Calculated properties

HSE06 (partly with r2SCAN force constants) + T-matrix and Boltzmann transport gives a zinc dopant on a germanium site in zinc-blende GeSi (space group F-43m) (ordered model, q = -2, n_def = 1×10²⁰ cm⁻³, without phonon-carrier scattering) (remark: the same calculation in r2SCAN missed its lab check on dopants that give free carriers; the real, disordered material conducts heat much less well) a κph at T = 200 K of 124 W/m-K, a κph at T = 400 K of 67.6 W/m-K and a κph at T = 600 K of 47.8 W/m-K.
r2SCAN+rVV10 predicts that a rearranged form of bare β-Si3N4(0001), after replacing 2 N by 3 O at 2.0 places per nm² (surface unit cell of 1.50 nm²) (remark: a rebuilt layer, which a real surface needn't reach) has a mean QTAIM (Bader) atomic charge of added O bonded to 2 Si of -1.67 e and an average O–Si bond length of added O bonded to 2 Si of 1.648 Å.
ωB97M-V//r2SCAN+rVV10 predicts that the reaction Zr(acac)* + F* + Hacac(g) → Zr(acac)2* + HF(g) at a top Zr atom (originally bonded to 6 F) on β-ZrF4(-111) (1.80 nm² cell) (remark: not checked against measurements) has a reaction energy of the ligand's uptake of -0.02 eV.
rev-vdW-DF2 predicts that an adlayer of CN on Al/Rh-terminated RhAl(110) (1.01 nm² cell) has a Φ(θ = 1.0 nm⁻²) of 5.27 eV, an average Bader charge per adsorbate at a coverage of 1.0 nm⁻² of -0.87 e, a Φ(θ = 3.0 nm⁻²) of 5.76 eV, an average Bader charge per adsorbate at a coverage of 3.0 nm⁻² of -0.84 e, a Φ(θ = 4.0 nm⁻²) of 6.09 eV and an average Bader charge per adsorbate at a coverage of 4.0 nm⁻² of -0.83 e.